Calculated properties

isolated Cl adatom on Pd(111) | RPBE (remark: the same calculation in r2SCAN+rVV10 missed its lab check on barriers; the slab's magnetism may be an artefact) | ΔE_hop, easy direction 0.133 eV
adsorbed Ag monomer on Ta(110) stretched biaxially by 1.5% | r²SCAN+rVV10 (remark: not checked against measurements) | ΔE_hop, easy direction 0.291 eV
isolated Fe adatom on Mo(211) | RPBE (remark: the same calculation in r2SCAN+rVV10 missed its lab check on barriers) | ΔE_hop, easy direction 0.432 eV | adatom–substrate atom exchange barrier 1.367 eV
single W adatom on a pseudomorphic Cu bilayer on W(110) | GGA-PBEsol (remark: not checked against measurements; the adatom is metastable, as it's lower once it enters or rearranges the surface; the adatom is partly embedded, or the surface buckles under it; probably depends on the cell's size; functionals disagree on its spin; the added element's arrangement is assumed) | ΔE_hop, easy direction 0.490 eV
single Mo adatom on the Al_0.75Ru_0.25 top layer of Al(111) | r²SCAN+rVV10 (remark: not checked against measurements; the adatom is metastable, as it's lower once it enters or rearranges the surface; the adatom is partly embedded, or the surface buckles under it; functionals disagree on its spin; the added element's arrangement is assumed) | ΔE_hop, easy direction 1.920 eV
adsorbed Mn monomer on Ru(0001) stretched biaxially by 1.5% | r²SCAN+rVV10 (remark: not checked against measurements) | ΔE_hop, easy direction 0.178 eV
a single Bi adatom on bare ZrN(100) | r²SCAN+rVV10 (remark: this method missed its lab check on barriers; the program warned about an electronic state) | ΔE_hop, easy direction 0.690 eV
single Ru adatom on a pseudomorphic monolayer Ru film on Pt(111) | RPBE (remark: not checked against measurements; the added element's arrangement is assumed) | ΔE_hop, easy direction 0.530 eV | adatom–substrate atom exchange barrier 1.056 eV
isolated F adatom on Mg(0001) | RPBE (remark: the same calculation in r2SCAN+rVV10 missed its lab check on barriers) | ΔE_hop, easy direction 0.174 eV
single Sb adatom on one-layer WSe2 | r²SCAN+rVV10 (remark: this method missed its lab check on barriers) | ΔE_hop, easy direction 0.011 eV
a single Pt adatom on bare monoclinic ZrO2(-111) | r²SCAN+rVV10 (remark: this method missed its lab check on barriers; the adatom is metastable, as it's lower once it enters or rearranges the surface; it may sink or react before it hops) | ΔE_hop, easy direction 1.020 eV
single vanadium adatom supported on monolayer SnS2 in the 1T phase | r²SCAN+rVV10 (remark: this method missed its lab check on barriers; may depend on the cell and k-mesh; assumes that the spin changes freely along the path) | ΔE_hop, easy direction 1.385 eV
a single N adatom on bare GaAs(110) | r²SCAN+rVV10 (remark: this method missed its lab check on barriers; the adatom is metastable, as it's lower once it enters or rearranges the surface; it may sink or react before it hops; a lower route may have been missed) | ΔE_hop, easy direction 1.334 eV
isolated Al adatom on Ni(100) | RPBE (remark: the same calculation in r2SCAN+rVV10 missed its lab check on barriers) | ΔE_hop, easy direction 0.618 eV | adatom–substrate atom exchange barrier 0.899 eV
Mg adatom on bare NiAl(110) | r²SCAN+rVV10 (remark: this method missed its lab check on barriers) | ΔE_hop, easy direction 0.307 eV | second-lowest directional hopping barrier for surface diffusion 0.577 eV
isolated Re adatom on Ag(111) | RPBE (remark: the same calculation in r2SCAN+rVV10 missed its lab check on barriers) | ΔE_hop, easy direction 0.047 eV